Computed values

Crystal & Space group & Case & Theory & Remark & Result \\
\hline
NiAg2Mn2O6 & R3, rhombohedral & P = 2 GPa & HSE06 & - & volume change -1.547 % \\
trilead tetraoxide (Pb3O4) & Pbam, orthorhombic & P = 9 GPa & PBEsol & - & calculated direct gap E_g,dir 0.780 eV \\
Cd4S2SeTe & C2, monoclinic & - & Stillinger-Weber (force field) & - & Voigt–Reuss–Hill shear modulus 31.11 GPa; E_VRH 78.15 GPa; frequency of the highest optical mode at Γ in the computed cell 364.4 1/cm; energy relative to the P-4m2 ordering 0.924 meV atom⁻¹; Hill-averaged Poisson ratio 0.256; polycrystalline longitudinal sound velocity 4.190 km s⁻¹ \\
VNiPd & Pmmn, orthorhombic & - & WC & - & near-Fermi-level density of states (DOS, window half-width ≈ 0.4 eV) 0.887 states/eV per atom \\
In2Sb4N3P3 & P3m1, trigonal & - & HSE06 & - & calculated band gap 0.00 eV \\
Zr6NiBi2 & P-62m, hexagonal & - & r2SCAN & - & calculated band gap 0.00 eV \\
MgAl2Se2S2 & C2 & - & r2SCAN & - & formation energy per atom -1.27 eV per atom \\
Cr3As2O8 & P-1, triclinic & - & PBEsol & not the ground state & formation energy per atom -1.28 eV per atom \\
TiPt2S2Se4 & P3m1 & - & r2SCAN+rVV10 & - & near-Fermi-level density of states (DOS, window half-width ≈ 0.2 eV) 0.223 states/eV per atom \\
Mg6GaAl & P4/mmm & - & LDA & - & incompressibility 51 GPa \\
V4CoNi3Si4 & Pmm2, orthorhombic & P = 6 GPa & HSE06 & - & mean atomic volume 12.8 Å3/atom \\
TiSi3C4 & Amm2, orthorhombic & - & sX-LDA & doubtful & harmonic average of the effective mass of holes over crystal directions 0.715 m₀ \\